DFT results

A (001)-oriented surface of Au$_{2}$Ca$_{5}$ in C2/c, #15 (film 3.8 angstroms in thickness) was studied in r2SCAN+D3(BJ)-ATM, where its electron work function equals 2.7 eV. Within r2SCAN+SOC, the (001) surface of Nb2VAu2 in I4/mmm (7.6 Å film) is found to have a surface energy per unit area of 1.6 J/m2. Within vdW-DF-cx, a substitutional Ni impurity at the Zn site (site 4 of 5) in CuSr$_{2}$Zn$_{7}$ in C222, #21 (1 in every 21 substituted) (remark: doubtful: it includes the strain energy of another functional's geometry) is found to have an energy of substitution of 0.2 eV. Si substituting for In (site 1 of 2) in In4GaAl3Sb8 in R3m (1 in 8) was studied in GAM (remark: doubtful: it includes the strain energy of another functional's geometry), where its energy of substitution equals 0.9 eV.